{"compound": "Ca5Cu2Cd", "space_group": "Fmmm", "method": "PBEsol", "lattice constant a [Å]": 11.02, "lattice constant b [Å]": 11.04, "lattice constant c [Å]": 14.50}
{"compound": "RbCu4Se3", "space_group": "P4/mmm", "system": "Au_Cu center, substitution level 1/16", "method": "r2SCAN", "lattice constant a [Å]": 4.035, "lattice constant c [Å]": 10.12, "mean distance from the doped site to its 9 nearest neighbours [Å]": 2.929, "change in volume per atom [%]": 2.260}
{"compound": "yavapaiite-type BaHfP2O8", "method": "HSE06", "lattice constant a [Å]": 8.642, "lattice constant b [Å]": 5.287, "lattice constant c [Å]": 7.876, "density [g/cm³]": 4.673, "mean distance to the nearest neighbour [Å]": 1.674, "β of the conventional cell [°]": 92.74}
{"compound": "CuAl3", "space_group": "R-3m", "system": "Hg_Al center (site 1 of 4), substitution level 1/24", "method": "r2SCAN", "lattice constant a [Å]": 2.810, "lattice constant c [Å]": 52.20, "mean distance from the doped site to its 12 nearest neighbours [Å]": 2.859, "change in volume per atom [%]": 1.446}
{"compound": "Al5N3O3", "space_group": "Pmm2", "method": "r2SCAN", "lattice constant a [Å]": 3.058, "lattice constant b [Å]": 9.285, "lattice constant c [Å]": 4.369}
{"compound": "V3Al", "space_group": "P4/mmm", "system": "Ta substituting for V (9-fold site), 16.7% Ta", "method": "r2SCAN", "lattice constant a [Å]": 3.112, "lattice constant c [Å]": 5.954, "mean distance from the doped site to its 9 nearest neighbours [Å]": 2.700, "change in volume per atom [%]": 4.860}
{"compound": "Ca2RuAg3O6", "space_group": "C2/m", "method": "r2SCAN", "remark": "not the ground state", "lattice constant a [Å]": 5.741, "lattice constant b [Å]": 9.998, "lattice constant c [Å]": 6.537}
{"compound": "BaI2 (barium iodide)", "space_group": "P31m", "method": "r2SCAN", "lattice constant a [Å]": 9.220, "lattice constant c [Å]": 5.217}
{"compound": "Y4IrIn", "space_group": "F-43m", "system": "Rh_Ir center, substitution level 1/4", "method": "r2SCAN", "lattice constant a [Å]": 13.69, "mean distance from the doped site to its 6 nearest neighbours [Å]": 2.836, "change in volume per atom [%]": -0.018}
{"compound": "Co3BSn", "space_group": "Pm-3m", "method": "r2SCAN", "lattice constant a [Å]": 3.831, "density [g/cm³]": 9.048, "mean distance to the nearest neighbour [Å]": 2.074, "mean distance from B to its 6 nearest neighbours [Å]": 1.915}
{"compound": "MgNiSn2", "space_group": "Cmmm", "system": "Fe_Ni center, substitution level 1/9", "method": "r2SCAN", "lattice constant a [Å]": 4.579, "lattice constant b [Å]": 11.91, "lattice constant c [Å]": 3.121, "mean distance from the doped site to its 10 nearest neighbours [Å]": 2.798, "change in volume per atom [%]": 0.546}
{"compound": "Sc4AgZn", "space_group": "P4/mmm", "method": "r2SCAN", "lattice constant a [Å]": 3.292, "lattice constant c [Å]": 11.85}
{"compound": "IrAl3", "space_group": "P63/mmc", "system": "Pd substituting for Ir, 25% Pd", "method": "r2SCAN", "lattice constant a [Å]": 4.289, "lattice constant c [Å]": 7.724, "mean distance from the doped site to its 11 nearest neighbours [Å]": 2.678, "change in volume per atom [%]": 0.580}
{"compound": "hexagonal tungsten disilicide", "space_group": "P6222", "system": "Rh_Si center, substitution level 1/18", "method": "r2SCAN", "lattice constant a [Å]": 4.649, "lattice constant c [Å]": 6.504, "mean distance from the doped site to its 10 nearest neighbours [Å]": 2.616, "change in volume per atom [%]": 1.352}
{"compound": "ZrPtSi", "space_group": "P63mc", "system": "Cu substituting for Pt, 1 in 12", "method": "r2SCAN", "lattice constant a [Å]": 4.208, "lattice constant c [Å]": 6.677, "mean distance from the doped site to its 7 nearest neighbours [Å]": 2.641, "change in volume per atom [%]": -0.772}
{"compound": "Ti2Cr2CN3", "space_group": "R-3m", "method": "PBEsol", "lattice constant a [Å]": 2.943, "lattice constant c [Å]": 28.21, "density [g/cm³]": 5.976, "mean distance to the nearest neighbour [Å]": 2.057, "shortest distance between two atoms [Å]": 2.018}